At the HSE06 on r2SCAN geometries level, a Zn atom (bonded to 4 O; 3.04 Å from the defect) at interstitial H (charge -1; as H on metal; nearest metals In at 1.7 Å, Zn at 3.0 Å, Ga at 3.2 Å, Zn at 3.4 Å and Zn at 3.5 Å) in InGaZnO₄ quenched into the amorphous state at 270 K ps⁻¹ (remark: such values missed their lab check; a learned potential made the glass; usually not the lowest form at this charge) shows a quadrupole coupling C_Q of ⁶⁷Zn of -20.9 MHz. At the LAK on r2SCAN geometries level, a Zn atom (bonded to 4 O; 2.85 Å from the defect) at an O vacancy (charge 0; the missing O was bonded to 3 In; nearest metals In at 1.5 Å, In at 2.1 Å, In at 2.5 Å, Zn at 2.8 Å and Zn at 3.3 Å) in non-crystalline In–Ga–Zn oxide with [In]:[Ga]:[Zn] = 4:2:3 (remark: such values missed their lab check; a learned potential made the glass; the sign means little, as η is near 1) shows a quadrupole coupling C_Q of ⁶⁷Zn of -15.2 MHz. According to LAK on r2SCAN geometries, a Zn atom (bonded to 4 O; to 5 O without the defect; 2.07 Å from the defect) at an O vacancy holding one H (charge -1; as H on metal; the missing O was bonded to 1 Ga and 2 Zn; nearest metals Zn at 1.6 Å, Zn at 1.7 Å, Zn at 2.1 Å, Zn at 2.2 Å and Zn at 3.3 Å) in non-crystalline In–Ga–Zn oxide with [In]:[Ga]:[Zn] = 1:1:4 (remark: such values missed their lab check; a learned potential made the glass; it may ionize in a larger cell; metals trap two of the electrons, and in HSE06 such forms are almost never as stable as charge +1; includes a lasting rearrangement of the glass) has a quadrupole coupling C_Q of ⁶⁷Zn of 33.6 MHz. According to DFT (r2SCAN), a Zn atom (bonded to 4 O; 2.68 Å from the defect) (the lower in coupling of 2 such) at interstitial H (charge +1; as a hydroxyl; nearest metals Zn at 2.5 Å, Zn at 2.5 Å, Zn at 2.5 Å, Zn at 2.6 Å and Zn at 2.7 Å) in amorphous InZnO_x (In/Zn = 1/3) (remark: such values missed their lab check; a learned potential made the glass; the sign means little, as η is near 1) has a quadrupole coupling C_Q of ⁶⁷Zn of -16.6 MHz and a field-gradient asymmetry η of 0.95. At the HSE06 on r2SCAN geometries level, a Zn atom (bonded to 3 O; to 4 O without the defect; 2.29 Å from the defect) at an O vacancy holding one H (charge -1; as H on metal; the missing O was bonded to 1 In, 1 Ga and 2 Zn; nearest metals Ga at 1.9 Å, Zn at 2.0 Å, Zn at 2.3 Å, In at 2.9 Å and Zn at 3.5 Å) in non-crystalline In–Ga–Zn oxide with [In]:[Ga]:[Zn] = 1:3:6 (remark: such values missed their lab check; a learned potential made the glass; it may ionize in a larger cell; metals trap two of the electrons, and in HSE06 such forms are almost never as stable as charge +1) shows a quadrupole coupling C_Q of ⁶⁷Zn of 49.7 MHz. At the HSE06 on r2SCAN geometries level, a Zn atom (bonded to 4 O; 3.53 Å from the defect) at an O vacancy holding one H (charge -1; as H on metal; the missing O was bonded to 2 Ga and 1 Zn; nearest metals Ga at 1.7 Å, Ga at 1.9 Å, Zn at 2.4 Å, Ga at 2.6 Å and Ga at 3.7 Å) in non-crystalline In–Ga–Zn oxide with [In]:[Ga]:[Zn] = 2:1:1 (remark: such values missed their lab check; a learned potential made the glass; the structure isn't a minimum in HSE06; metals trap two of the electrons, and in HSE06 such forms are almost never as stable as charge +1) shows a quadrupole coupling C_Q of ⁶⁷Zn of 31.7 MHz. At the DFT (r2SCAN) level, a Zn atom (bonded to 4 O; 3.83 Å from the defect) at interstitial H (charge -1; as H on metal; nearest metals Zn at 1.6 Å, Zn at 1.7 Å, Zn at 2.7 Å, Zn at 2.7 Å and Zn at 2.8 Å) in amorphous InZnO_x (In/Zn = 1/5) (remark: such values missed their lab check; a learned potential made the glass; usually not the lowest form at this charge) shows a quadrupole coupling C_Q of ⁶⁷Zn of 19.4 MHz and a field-gradient asymmetry η of 0.86. According to HSE06 on r2SCAN geometries, a Zn atom (bonded to 5 O; 2.85 Å from the defect) at interstitial H (charge -1; as H on metal; nearest metals Zn at 1.8 Å, In at 1.8 Å, Ga at 2.6 Å, Zn at 2.9 Å and Zn at 3.0 Å) in non-crystalline In–Ga–Zn oxide with [In]:[Ga]:[Zn] = 1:3:2 (remark: such values missed their lab check; a learned potential made the glass; usually not the lowest form at this charge) has a quadrupole coupling C_Q of ⁶⁷Zn of -21.0 MHz. According to HSE06 on r2SCAN geometries, a Zn atom (bonded to 4 O at 1.92 to 2.13 Å) in non-crystalline In–Ga–Zn oxide with [In]:[Ga]:[Zn] = 3:2:1 (pristine, quenched model 2) (remark: such values missed their lab check; a learned potential made the glass) has a quadrupole coupling C_Q of ⁶⁷Zn of 21.7 MHz. At the LAK on r2SCAN geometries level, a Zn atom (bonded to 4 O at 1.91 to 2.10 Å) in amorphous InZnO_x (In/Zn = 1/1) (pristine, quenched model 4) (remark: such values missed their lab check; a learned potential made the glass) shows a quadrupole coupling C_Q of ⁶⁷Zn of 27.7 MHz. At the DFT (r2SCAN) level, a Zn atom (bonded to 4 O; 3.34 Å from the defect) at an O vacancy holding one H (charge +1; as H on metal; the missing O was bonded to 3 Ga; nearest metals Ga at 1.9 Å, Ga at 2.4 Å, Ga at 2.6 Å, Ga at 3.0 Å and Zn at 3.3 Å) in amorphous GaZnO_x (Ga/Zn = 2/1) (remark: such values missed their lab check; a learned potential made the glass; includes a lasting rearrangement of the glass) shows a quadrupole coupling C_Q of ⁶⁷Zn of -23.5 MHz and a field-gradient asymmetry η of 0.81. At the DFT (r2SCAN) level, a Zn atom (bonded to 4 O; 3.35 Å from the defect) at interstitial H (charge -1; as H on metal; nearest metals Zn at 1.6 Å, Zn at 1.7 Å, In at 2.9 Å, In at 3.1 Å and Zn at 3.3 Å) in amorphous In-Ga-Zn oxide (In:Ga:Zn = 2:1:3) (remark: such values missed their lab check; a learned potential made the glass; usually not the lowest form at this charge) shows a quadrupole coupling C_Q of ⁶⁷Zn of 35.2 MHz and a field-gradient asymmetry η of 0.36.